DFT results

DFT (LDA) run on rhombohedral TlPF6 (No. 148), on the lattice of TlAsF6 finished: mean electronic relative permittivity = 2.256, long-wavelength refractive index (mean over directions) = 1.502, birefringence (extraordinary less ordinary index) = 0.033